Simulation summary

BeB2CN4 [P1, #1] | rev-vdW-DF2 | density ρ 2.29 g/cm^3 | energy relative to competing phases 59 meV/atom
RbTlEr4Ta2W4O24 [P-1, #2] | PBE0 | density ρ 5.54 g/cm^3 | energy relative to competing phases 35 meV/atom
K2Ge2TaNbO10 [P-1, #2] | r2SCAN meta-GGA | density ρ 5.07 g/cm^3 | energy relative to competing phases 19 meV/atom | cohesive energy Ec 5.71 eV atom⁻¹
Sc2BiSe [R-3m, #166] | r2SCAN meta-GGA | density ρ 6.66 g/cm^3 | energy relative to competing phases 53 meV/atom | cohesive energy Ec 4.51 eV atom⁻¹ | electronic density of states at the Fermi level N(EF) 0.52 per eV per atom
HfTaC2 [R-3m, #166] | DFT (PBEsol) | density ρ 13.82 g/cm^3 | energy relative to competing phases -14 meV/atom | electronic density of states at the Fermi level N(EF) 0.28 per eV per atom; vs lab value: Ta0.5Hf0.5C (alloy, rock salt, Fm-3m): density 13.6 g/cm³ (X-ray diffraction)
vanadium(V) oxide (V2O5) [Pnma, #62] | r2SCAN+U+rVV10 | density ρ 3.55 g/cm^3 | energy relative to competing phases 24 meV/atom; vs lab value: V2O5 (orthorhombic, Pmmn): density 3.36 g/cm³
InMo2Se4 [R-3m] | r2SCAN meta-GGA | density ρ 6.60 g/cm^3 | energy relative to competing phases 76 meV/atom | cohesive energy Ec 4.00 eV atom⁻¹ | electronic density of states at the Fermi level N(EF) 0.44 per eV per atom
LaGaN2 [Pbca, #61] | r2SCAN meta-GGA | density ρ 6.67 g/cm^3 | cohesive energy Ec 5.04 eV atom⁻¹